First-principles data

With DFT (r2SCAN), we obtain for half-Heusler GdNiBi (evaluated at temperature T = 600 K) a third-order anharmonic force in classically sampled thermal configurations as a percent of the harmonic force of 21, a percentage contribution of four-phonon processes to the scattering of heat-carrying phonons of 14 and a wave-like tunneling share of κ_L in percent of 3. Calculations on 4H-germanium in P63/mmc, #194 (evaluated at temperature T = 300 K) with DFT (r2SCAN) yield a third-order anharmonic force in classically sampled thermal configurations as a percent of the harmonic force of 15, a percentage contribution of four-phonon processes to the scattering of heat-carrying phonons of 7 and a wave-like tunneling share of κ_L in percent of 0.00. With DFT (r2SCAN), we obtain for YSc3(BO3)4 in P-1 (at 300 K) a third-order anharmonic force in classically sampled thermal configurations as a percent of the harmonic force of 13, a percentage contribution of four-phonon processes to the scattering of heat-carrying phonons of 5 and a wave-like tunneling share of κ_L in percent of 7. Calculations on As1 Cl1 Co2 O4 in P21/m, #11 (evaluated at temperature T = 300 K) with r2SCAN+U yield a third-order anharmonic force in classically sampled thermal configurations as a percent of the harmonic force of 17, a percentage contribution of four-phonon processes to the scattering of heat-carrying phonons of 12 and a wave-like tunneling share of κ_L in percent of 8.